Simulation summary

formula & symmetry & system & method & remark & result \\
\hline
AlAs & F-43m, No. 216 & in compression along [111], other stresses relaxed & RPBE & - & compressive true stress σ_true at 0.8% compressive strain 0.97 GPa; compressive true stress σ_true at 2% compressive strain 2.43 GPa; compressive true stress σ_true at 4% compressive strain 4.89 GPa; compressive true stress σ_true at 6% compressive strain 7.34 GPa; compressive true stress σ_true at 8% compressive strain 9.76 GPa; compressive true stress σ_true at 10% compressive strain 12.1 GPa \\
GeTe & R3m, No. 160 & polar rhombohedral structure, in compression along [10-10], other stresses relaxed & PBEsol & past the first instability in r2SCAN & compressive true stress σ_true at 20% compressive strain 7.77 GPa; compressive true stress σ_true at 21.5% compressive strain 7.95 GPa; compressive true stress σ_true at 22% compressive strain 8.05 GPa; compressive true stress σ_true at 23% compressive strain 7.74 GPa; compressive true stress σ_true at 24% compressive strain 4.60 GPa \\
InAs & F-43m, No. 216 & in compression along [110], other stresses relaxed & PBEsol & - & compressive true stress σ_true at 0.8% compressive strain 0.59 GPa; compressive true stress σ_true at 2% compressive strain 1.49 GPa; compressive true stress σ_true at 4% compressive strain 3.14 GPa; compressive true stress σ_true at 6% compressive strain 4.87 GPa; compressive true stress σ_true at 8% compressive strain 6.69 GPa; compressive true stress σ_true at 10% compressive strain 8.53 GPa \\
NbN & Fm-3m, No. 225 & in compression along [111], other stresses relaxed & RPBE & in r2SCAN the structure is unstable, or nearly so, even before it's strained & compressive true stress σ_true at 0.8% compressive strain 1.44 GPa; compressive true stress σ_true at 2% compressive strain 3.87 GPa; compressive true stress σ_true at 4% compressive strain 9.13 GPa; compressive true stress σ_true at 6% compressive strain 15.1 GPa; compressive true stress σ_true at 8% compressive strain 20.5 GPa; compressive true stress σ_true at 10% compressive strain 25.6 GPa \\
BAs & F-43m, No. 216 & in compression along [111], other stresses relaxed & PBEsol & - & compressive true stress σ_true at 24% compressive strain 80.7 GPa; compressive true stress σ_true at 26% compressive strain 55.3 GPa \\